At the r2SCAN meta-GGA level, Sr$_{2}$Zr$_{7}$O$_{16}$ (R$\bar{3}$) shows a computed change in the smallest direct energy gap per unit volumetric strain of -2.77 eV and a hydrostatic bulk modulus of 187 GPa.
According to r2SCAN meta-GGA, Au$_{3}$SnP$_{7}$ (P2$_{1}$/m) has a main component V$_{zz}$ of the EFG tensor at Sn of -9.53 ×10²¹ V/m² and an asymmetry parameter η of the Sn EFG tensor of 0.31.
At the r2SCAN meta-GGA level, Ca$_{2}$C (P4/mmm) shows a nearest-neighbour spacing d(C–C) of 1.29 Å, a distance between the nearest calcium and carbon atoms of 2.44 Å and a nearest-neighbour spacing d(Ca–Ca) of 3.74 Å.
At the r2SCAN meta-GGA level, La2Zn5Ge (Cmcm) shows an atomic volume of 20 A^3/atom.
At the r²SCAN+rVV10 level, rubidium tetrachlorocuprate(II) (P4/mmm) shows an energy above the convex hull of 29 meV/atom, a cohesion energy of 3.24 eV atom⁻¹ and a density of 2.83 g/cm3.
At the r2SCAN meta-GGA level, Pb2Ga(SeO3)2BrF2 (P21) shows a distance between the nearest selenium and oxygen atoms of 1.68 Å, a distance between the nearest gallium and fluorine atoms of 1.85 Å, a distance between the nearest lead and oxygen atoms of 2.53 Å and a distance between the nearest lead and bromine atoms of 3.01 Å.
According to r2SCAN meta-GGA, BaIr$_{2}$In$_{8}$ (C2/m) has an interband imaginary permittivity ε″ at 0.5 eV of 60, an interband imaginary permittivity ε″ at 0.75 eV of 34, an interband imaginary permittivity ε″ at 1 eV of 28, an interband imaginary permittivity ε″ at 1.25 eV of 30, an interband imaginary permittivity ε″ at 1.5 eV of 30 and an interband imaginary permittivity ε″ at 2 eV of 24.
At the r2SCAN meta-GGA level, Zr3TiIn2 (Cmmm) shows a R(450 nm) of 49 %, a R(550 nm) of 55 %, a R(633 nm) of 58 % and a R(650 nm) of 58 %.